{"compound": "HgTl5Te2", "space_group": "Pbam", "method": "r2SCAN", "bulk modulus [GPa]": 27}
{"compound": "TiV2Mo3B4", "space_group": "Amm2", "method": "r2SCAN", "bulk modulus [GPa]": 285}
{"compound": "α-manganese monotelluride", "space_group": "P63/mmc", "method": "r2SCAN", "bulk modulus [GPa]": 54, "measured": "bulk modulus = 54 GPa"}
{"compound": "Sr2Ga2S5", "space_group": "Pbca", "method": "r2SCAN+rVV10", "bulk modulus [GPa]": 47}
{"compound": "SbAsTeSe2", "space_group": "R3m", "method": "r2SCAN+rVV10", "bulk modulus [GPa]": 36}
{"compound": "SrMg3Ga", "space_group": "P21/m", "method": "r2SCAN", "bulk modulus [GPa]": 35}
{"compound": "BaSc2Si3O10", "space_group": "P21/m", "method": "r2SCAN", "bulk modulus [GPa]": 118}
{"compound": "MnRh4In3", "space_group": "P4/mmm", "method": "r2SCAN", "bulk modulus [GPa]": 173}
{"compound": "CuCd2AlTe4", "space_group": "I-42m", "method": "r2SCAN+rVV10", "bulk modulus [GPa]": 50}
{"compound": "Mn5Al", "space_group": "Cmmm", "method": "r2SCAN", "bulk modulus [GPa]": 74}
{"compound": "NaMg4P3", "space_group": "R-3m", "method": "r2SCAN+rVV10", "bulk modulus [GPa]": 47}
{"compound": "NbVCo", "space_group": "Amm2", "method": "r2SCAN", "bulk modulus [GPa]": 195}